{"compound": "MgHg2Se3", "space_group": "Imm2, orthorhombic", "system": "(100) face, 10.8 Å thick", "method": "LDA", "ionisation energy [eV]": 5.64}
{"compound": "HfTi3Al2", "space_group": "P-3m1", "system": "Ga substituting for Al, 1 in 12", "method": "HSE", "mean density of states in a window of roughly ±0.4 eV centred on E_F [states/eV per atom]": 0.702}